First-principles data

At the r2SCAN+rVV10 level, a neutral Te atom on Sb's site in clean (110) surface of InSb (1.80 nm² supercell) (remark: this method missed its lab check; may include the trapping of the dopant's carrier) shows an E_seg (layer 6 → top layer), negative if favorable of -0.68 eV, a segregation energy from the sixth atomic layer to the second atomic layer, negative if favourable of -0.28 eV, an E(layer 3) − E(layer 6) of -0.12 eV and a segregation energy from layer 6 to layer 4, negative if favorable of -0.08 eV. According to HSE06-D3(BJ)//r2SCAN+rVV10, a neutral Ga atom on Al's site in clean (110) surface of AlAs (1.36 nm² supercell) (remark: r2SCAN+rVV10 missed its lab check) has an E_seg (layer 6 → top layer), negative if favorable of -0.21 eV, a segregation energy from the sixth atomic layer to the second atomic layer, negative if favourable of 0.04 eV, an E(layer 3) − E(layer 6) of -0.01 eV and a segregation energy from layer 6 to layer 4, negative if favorable of 0.00 eV. At the r2SCAN+rVV10 level, a neutral Sn atom on Al's site in clean (110) surface of AlSb (1.61 nm² supercell) (remark: this method missed its lab check) shows an E_seg (layer 6 → top layer), negative if favorable of -0.92 eV, a segregation energy from the sixth atomic layer to the second atomic layer, negative if favourable of -0.31 eV, an E(layer 3) − E(layer 6) of -0.27 eV and a segregation energy from layer 6 to layer 4, negative if favorable of -0.16 eV. According to HSE06-D3(BJ)//r2SCAN+rVV10, a neutral Y atom on Al's site in clean AlN(10-10) (1.23 nm² cell) (remark: r2SCAN+rVV10 missed its lab check) has an E_seg (layer 6 → top layer), negative if favorable of -2.23 eV, a segregation energy from the sixth atomic layer to the second atomic layer, negative if favourable of -0.33 eV and a segregation energy from layer 6 to layer 4, negative if favorable of -0.09 eV.